Simulation summary

compound & case & functional & remark & Et − Ev (+1/0), GaN [eV] \\
\hline
an O vacancy near the interface of HfO2 on GaN(0001) & 3.7 Å into the amorphous HfO2 from interface 1, the Ga face, (0001), of GaN against HfO2, at a site bonded to 3 Hf & DFT-r2SCAN & one site in one model; one charge is only metastable; the glass itself may hold the carrier; not converged with the cell's size; the same calculation in HSE06 missed its lab check & 2.98 \\